Crystal & Symmetry & Case & Functional & Remark & Result & experiment \\
\hline
tetragonal thallium monotelluride & I4/mcm & biaxial ε∥ = +1%, (100) plane & PBE & - & unit-cell parameter c 6.262 Å; calculated density 7.970 g cm⁻³; nearest-neighbor distance averaged over all atoms 3.290 Å; shortest Tl–X distance (X in the first shell) 3.501 Å; first-shell Tl bond distance (max.) 3.810 Å; lattice strain Δd/d0 of the (100) planes -0.927 % & unstrained TlTe (body-centred tetragonal, I4/mcm): a = 12.95, c = 6.175 Å; unstrained TlTe (tetragonal, I4/mcm): density = 8.42 g/cm³ \\
trigonal Lu2Bi2AsCl & P3m1 & constrained to the Y2Bi2AsCl lattice & r2SCAN+D3(BJ) & - & calculated bandgap energy 0.00 eV & - \\
TiW & Cmmm & +1.2% uniaxial strain along [001] & PBE & - & lowest optical phonon frequency at Γ (imaginary shown as negative) 142.6 1/cm & - \\
tetragonal MgZnSSe & P4/mmm & - & LDA & doubtful & electronic density of states near the Fermi level (within about 0.2 eV) 0.104 states/eV per atom & - \\
tetragonal tin & I4/mmm & - & PBEsol & - & lowest optical phonon frequency at Γ (imaginary shown as negative) 35.40 1/cm & - \\
In4GaAlP6 & Cm & -1.5% uniaxial strain along [100] & HSE06 & - & calculated min. direct gap 1.945 eV & - \\
monoclinic VCrP8 & C2 & - & TPSS & doubtful: it includes the strain energy of another functional's geometry & formation energy -0.31 eV/atom & - \\
TiNbS4 & Cmmm & - & MACE-MPA-0 (machine-learned potential) & - & G_Hill 37.77 GPa; isotropic Young's modulus in the Voigt–Reuss–Hill (VRH) scheme 97.69 GPa; Poisson's ratio from the Hill-averaged bulk and shear moduli 0.293; longitudinal acoustic velocity (polycrystalline average) 5.902 km s⁻¹; polycrystalline shear wave velocity 3.192 km s⁻¹; Debye temperature from elastic wave velocities 390.2 K & - \\
ZrSiC2 & Cm & - & PBE & doubtful: it includes the strain energy of another functional's geometry & formation energy -0.02 eV/atom & - \\
monoclinic SnSi3O8 & C2 & - & PBE & - & electron effective mass m* 0.80 m_e & - \\
TiTaMo2 & P4/mmm & - & PBE & - & calculated density 10.65 g cm⁻³; nearest-neighbor distance averaged over all atoms 2.769 Å; cell length a 3.204 Å; unit-cell parameter c 6.389 Å; average nearest-neighbor distance at the 14-coordinate Mo site 2.956 Å & - \\
triclinic Mn2SbO5 & P-1 & - & PBE+U & - & calculated Eg sampled on the k-grid (possibly larger than the full-zone gap, set to 0 when less than 0.1 eV) 0.00 eV & - \\